Simulation summary

At the r2SCAN level, tetragonal GaPt₂Mg₃Li₂ in P4̄m2 shows an imaginary dielectric function ε_2 (interband only) at 0.5 eV of 77, an imaginary dielectric function ε_2 (interband only) at 0.75 eV of 69, an imaginary dielectric function ε_2 (interband only) at 1 eV of 33, an imaginary dielectric function ε_2 (interband only) at 1.25 eV of 18, an imaginary dielectric function ε_2 (interband only) at 1.5 eV of 13 and an imaginary dielectric function ε_2 (interband only) at 2 eV of 5.4.

According to r2SCAN+rVV10, triclinic C₂₀H₂₀Cl₂CoN₄O₁₀ in P1̄ has a C 2p PDOS per atom integrated over occupied states of 2.6, a C 2p-band center vs. VBM (occupied states) of -5.58 eV, an O 2p PDOS per atom integrated over occupied states of 4.7, an O 2p-band center vs. VBM (occupied states) of -4.80 eV, a Cl 3p PDOS per atom integrated over occupied states of 1.4 and a Cl 3p-band center vs. VBM (occupied states) of -9.28 eV.

According to r2SCAN, monoclinic Ga₄In₂Sr₃ in C2/m has an electric field gradient (EFG) V_zz at indium nuclei of 5.17 ×10²¹ V/m², an In quadrupolar asymmetry parameter η_Q of 0.74, a magnitude of e²qQ/h at the In site of 96.5 MHz and a position of the highest-frequency peak in the indium NQR spectrum of 15.3 MHz.

At the r2SCAN + SOC level, monoclinic Sc₂OBr₃ in C2/m shows an energy separation of the spin-split valence bands of 0.00 meV, a linear spin-splitting coefficient for holes of 0.00 eV Å, a spin splitting of the conduction band of 0.00 meV and a k-linear conduction-band spin-splitting coefficient of 0.00 eV Å.